Computed values

compound	theory	remark	standard deviation over sites beside voids of the effective correlation energy U [eV]
(O2)_i in amorphous In–Ga–Zn–O (In:Ga:Zn = 1:1:2)	HSE06 (relaxed in HSE06)	a learned potential made the glass; not checked against measurements, and a related check on crystals missed	0.40
(O2)_i in amorphous In–Ga–Zn–O (In:Ga:Zn = 2:3:1)	r²SCAN	a learned potential made the glass; not checked against measurements, and a related check on crystals missed	0.34